Mn substituting for Al (site 2 of 2) in GaAlN2 (P3m1) (under +2% of biaxial strain in the (0001) plane, 25% Mn) was studied in r²SCAN, where its M_tot per cell equals 4 Bohr magnetons and its largest local magnetic moment (spin contribution) equals 3.333 Bohr magnetons.
Within GGA-PBEsol, the V(Ti) (q = 0) defect in ordered Zr0.5Ti0.5N (R-3m) (28-atom simulation cell) is found to have a D(E) averaged from about 0.4 eV below to about 0.4 eV above EF of 0.291 states/eV per atom.
L10 NiCu(1 1 0) surface (P4/mmm) (d_slab = 10.5 Å) was studied in GGA-PBEsol (remark: doubtful), where its D(E) averaged from about 0.2 eV below to about 0.2 eV above EF equals 1.363 states/eV per atom.
Within GGA-PBEsol, HFeSe2(1 0 0) surface (Pnma) (d_slab = 11.9 Å) (remark: doubtful) is found to have a γ_surf of 0.6 J/m^2.
Within GGA-PBE, a (110) slab of indium antimonide InSb (roughly 9 Å in thickness, outermost Sb sites occupied by P) is found to have an ionization energy of 4.9 eV.
Within GGA-PBE, ordered Ge0.375Sn0.375Si0.25 (Cm) is found to have a density of 4.521 g/cc, a mean NN distance of 2.525 Å, an a-axis lattice constant of 10.55 Å, a cell parameter along the b axis of 4.259 Å, a cell length c of 10.30 Å and a β (conventional cell) of 90.04 deg.
A two-dimensional structure of ordered WSe1.5S0.5 (Cm) (1-layer slab) was studied in LDA (remark: doubtful), where its ionization energy equals 5.3 eV.
The Ti(Hf) defect in hafnium zirconium sulfide HfZr2S6 (P-3m1) (site fraction 1/4) was studied in r²SCAN+D3(BJ), where its substitution energy E_sub equals 1.2 eV.
HfSiC2 (P3m1) was studied in GGA-PBEsol, where its computed largest energy gap near the Fermi level equals 0.635 eV and its computed gap between the highest occupied and lowest unoccupied levels equals 0.635 eV.
The (0 1 0) surface of lead oxide Pb2O3 (P2_1/c) (d_slab = 5.8 Å) was studied in LDA, where its ionization energy equals 5.9 eV.
Within PET-OMAD-S (machine-learned potential), ordered Hf0.5Zr0.5N(1 1 0) surface (P4/mmm) (d_slab = 6.9 Å) is found to have a γ_surf of 1.4 J/m^2.
The (110) surface of tetragonal WSi2 (I4/mmm) (11.3 Å film) was studied in GGA-PBEsol, where its mean NN distance equals 2.534 Å, its distance between the top and bottom atomic planes of the slab equals 9.139 Å and its shortest interatomic distance equals 2.494 Å.